O vacancy close to the interface of polar 4H-SiC surfaces with nitrided SiO2, 0.4 Å into the amorphous SiO2 from interface 1, the Si face, (0001), of 4H-SiC against nitrided SiO2, total charge 0, reaction: Si-Si + NH3 → Si-NH2 + H-Si by r2SCAN meta-GGA (remark: one path at one site in one model; an end point may not be fully relaxed; may include a change elsewhere in the stack; the path dips below its start; not checked against measurements) → ETS − EIS 0.65 eV, ΔE = E_final − E_initial -0.71 eV
interface model 3 of SiO2 on Si(001), Si dangling bond (backed by three Si, a model of the Pb1 centre) near the interface, 1.0 Å into the Si from interface 1, total charge 0, reaction: Si-H → H in one of that atom's back bonds by HISS (remark: one path at one site in one model; the same calculation in HSE06 missed its lab check) → ETS − EIS 2.10 eV, backward barrier 0.10 eV, ΔE = E_final − E_initial 2.00 eV